Calculated properties

1. gas-phase formation of B(OCH3)3 and HCl from BCl(OCH3)2 and CH3OH by protonolysis: CCSD(T)//ωB97X-D3(BJ) (remark: the same calculation in ωB97M-V missed its lab check on activation energies) enthalpy of activation at 298 K (singlet pathway, from separated reactants) 25.5 kJ mol⁻¹
2. gas-phase formation of Sn(PH2)Cl and HCl from SnCl2 and PH3 by protonolysis: CCSD(T)//ωB97X-D3(BJ) (remark: the same calculation in ωB97M-V missed its lab check on activation energies; the saddle lies below the separated products; its basis overbinds saddles with such heavy atoms, so the barrier is probably too low) enthalpy of activation at 298 K (singlet pathway, from separated reactants) 83.0 kJ mol⁻¹
3. the gas-phase addition RuOF4 + N2H4 → Ru(NH2NH)(OH)F4: r2SCAN-D4//ωB97X-D3(BJ) (remark: not checked against measurements; spin-contaminated) enthalpy of activation at 298 K (singlet pathway, from separated reactants) 16.0 kJ mol⁻¹
4. homogeneous gas-phase step Ta(N(CH3)2)5 + H ⟶ H2 + Ta(CH3NCH2)(N(CH3)2)4: PW6B95-D3(BJ)//ωB97X-D3(BJ) (remark: the same calculation in ωB97M-V missed its lab check on activation energies) H(TS) − H(separated reactants) at 298 K on the doublet (S = 1/2) surface -1.4 kJ mol⁻¹
5. metathesis reaction NbBr5 + SiH(CH3)3 → NbHBr4 + SiBr(CH3)3 in the gas phase: PW6B95-D3(BJ)//ωB97X-D3(BJ) (remark: not checked against measurements) enthalpy of activation at 298 K (singlet pathway, from separated reactants) 30.9 kJ mol⁻¹
6. oxidative addition reaction Rh(Me-amd)(CO)(g) + CH4(g) → RhH(Me-amd)(CH3)(CO)(g), Me-amd: N,N'-dimethylacetamidinate: r2SCAN-D4//ωB97X-D3(BJ) (remark: the same calculation in ωB97M-V missed its lab check on activation energies) enthalpy of activation at 298 K (singlet pathway, from separated reactants) -36.2 kJ mol⁻¹
7. Ti(CH3)Cl3 + CH3 → Ti(CH2)Cl3 + CH4 (abstraction, gas phase): r2SCAN-D4//ωB97X-D3(BJ) (remark: the same calculation in ωB97M-V missed its lab check on activation energies) H(TS) − H(separated reactants) at 298 K on the doublet (S = 1/2) surface 16.3 kJ mol⁻¹
8. gas-phase addition WOF4 + SiH3N(CH3)2 → W(N(CH3)2)(SiH3O)F4: PBE0-D3(BJ)//ωB97X-D3(BJ) (remark: not checked against measurements) enthalpy of activation at 298 K (singlet pathway, from separated reactants) 18.8 kJ mol⁻¹
9. O-transfer channel of the gas-phase IrCl(CO)2 + N2O reaction leading to IrOCl(CO)2 + N2: PBE0-D3(BJ)//ωB97X-D3(BJ) (remark: the same calculation in ωB97M-V missed its lab check on activation energies; part of the path wasn't followed, so the barrier may be higher; strong spin-orbit coupling is left out; a far lower saddle may exist) enthalpy of activation at 298 K (singlet pathway, from separated reactants) 107.6 kJ mol⁻¹
10. gas-phase reaction Hf(MeCp)2(CH3)2 + cyclo[OSiH2OSiH2OSiH2] → Hf(OSiH2OSiH2OSiH2(cyclo[C(CH3)CHCHCHCH]))(MeCp)(CH3)2, second reactant: a molecular model of a siloxane ring of three Si; surface modeled: silica: ωB97M-V//ωB97X-D3(BJ) (remark: not checked against measurements; another of the model's groups binds in the highest saddle, which may lie too low) enthalpy of activation at 298 K (singlet pathway, from separated reactants) 179.8 kJ mol⁻¹
11. gas-phase protolysis Sc(MeCp)3 + CH3OH → Sc(CH3O)(MeCp)2 + MeCpH, MeCpH: 1-methylcyclopentadiene: r2SCAN-D4//ωB97X-D3(BJ) (remark: the same calculation in ωB97M-V missed its lab check on activation energies) enthalpy of activation at 298 K (singlet pathway, from separated reactants) -48.7 kJ mol⁻¹
12. gas-phase protolysis WH2Cp2 + CH3C(O)OH → WH2(CH3C(O)O)Cp + CpH: PBE0-D3(BJ)//ωB97X-D3(BJ) (remark: the same calculation in ωB97M-V missed its lab check on activation energies; the saddle lies below the separated products) enthalpy of activation at 298 K (singlet pathway, from separated reactants) 138.9 kJ mol⁻¹
13. vapor-phase addition of SiH4 to the molybdenum complex Mo((CH3)3CN)2(N(CH3)2)2 to form Mo((CH3)3CNH)((CH3)3CN)(N(CH3)2)2(SiH3): ωB97M-V//ωB97X-D3(BJ) (remark: not checked against measurements) enthalpy of activation at 298 K (singlet pathway, from separated reactants) 172.9 kJ mol⁻¹
14. gas-phase protolysis Mo(N(CH3)2)4 + (CH3)2NNH2 → Mo(CH3N(CH3)NH)(N(CH3)2)3 + HN(CH3)2: r2SCAN-D4//ωB97X-D3(BJ) (remark: the same calculation in ωB97M-V missed its lab check on activation energies; part of the path wasn't followed, so the barrier may be higher) enthalpy of activation at 298 K (singlet pathway, from separated reactants) 55.0 kJ mol⁻¹
15. gas-phase reaction CH3CH2N(CH3)CH3 → HN(CH3)2 + C2H4: r2SCAN+rVV10//PBE0-D3(BJ) (remark: the same calculation in ωB97M-V missed its lab check on main-group barriers) enthalpy barrier at 298 K for one step 258.5 kJ mol⁻¹
16. the gas-phase insertion SiH2I2 + SiF2 → SiHF2SiHI2: PW6B95-D3(BJ)//ωB97X-D3(BJ) (remark: the same calculation in ωB97M-V missed its lab check on activation energies) enthalpy of activation at 298 K (singlet pathway, from separated reactants) 90.8 kJ mol⁻¹
17. gas-phase formation of Ta(PH2)F4 and HF from TaF5 and PH3 by protonolysis: r2SCAN-D4//ωB97X-D3(BJ) (remark: the same calculation in ωB97M-V missed its lab check on activation energies; the saddle lies below the separated products) enthalpy of activation at 298 K (singlet pathway, from separated reactants) 104.4 kJ mol⁻¹
18. gas-phase ligand exchange Ti(CH3)Cl3 + Al(N(CH3)2)3 → Ti(N(CH3)2)Cl3 + Al(N(CH3)2)2(CH3): ωB97M-V//ωB97X-D3(BJ) (remark: not checked against measurements) enthalpy of activation at 298 K (singlet pathway, from separated reactants) -11.3 kJ mol⁻¹
19. the gas-phase abstraction Pt(acac)2 + O → Pt(CH3C(O)CHC(CH2)O)(acac) + OH, acac: acetylacetonate: PW6B95-D3(BJ)//ωB97X-D3(BJ) (remark: the same calculation in ωB97M-V missed its lab check on activation energies) activation enthalpy at 298 K relative to the separated reactants on the triplet surface 5.8 kJ mol⁻¹
20. gas-phase reaction CoCp2 + Si(NH2)4 → Co(NH2)Cp + Si(NH2)3(cyclo[CHCHCHCHCH]), second reactant: a molecular model of an amino group; surface modeled: silicon nitride: PW6B95-D3(BJ)//ωB97X-D3(BJ) (remark: not checked against measurements; the saddle lies below the separated products; another of the model's groups binds in the highest saddle, which may lie too low) ΔH‡(298 K) from separated reactants on the quartet surface 120.6 kJ mol⁻¹
21. the gas-phase ligand exchange RuCl4 + GeH4 → RuHCl3 + GeH3Cl: r2SCAN-D4//ωB97X-D3(BJ) (remark: not checked against measurements; a ground state's spin is unsure; spin-contaminated) enthalpy of activation at 298 K (singlet pathway, from separated reactants) 42.1 kJ mol⁻¹
22. homogeneous gas-phase silylation step WO2Cl2 + SiHCl3 → WO2(SiCl3)Cl + HCl: r2SCAN-D4//ωB97X-D3(BJ) (remark: not checked against measurements) enthalpy of activation at 298 K (singlet pathway, from separated reactants) 168.8 kJ mol⁻¹
23. gas-phase formation of NbF3I2 and HF from NbF4I and HI by protonolysis: PW6B95-D3(BJ)//ωB97X-D3(BJ) (remark: the same calculation in ωB97M-V missed its lab check on activation energies) enthalpy of activation at 298 K (singlet pathway, from separated reactants) 37.1 kJ mol⁻¹
24. the gas-phase silylation Cu(iPr-amd) + SiH2Cl2 → Cu(SiHCl2) + HiPr-amd, HiPr-amd: N,N'-diisopropylacetamidine, iPr-amd: N,N'-diisopropylacetamidinate: r2SCAN-D4//ωB97X-D3(BJ) (remark: not checked against measurements; the saddle lies below the separated products) enthalpy of activation at 298 K (singlet pathway, from separated reactants) -62.7 kJ mol⁻¹